Calculated properties

| crystal | space group | method | softest optical mode frequency at q = 0 (negative if unstable) [1/cm] | ε<sub>∞</sub> (isotropic average) | long-wavelength refractive index n<sub>∞</sub> averaged over polarisation directions |
|---|---|---|---|---|---|
| RbSbO<sub>2</sub> | C2/c, no. 15 | DFT-r2SCAN | 58.89 | 3.390 | 1.841 |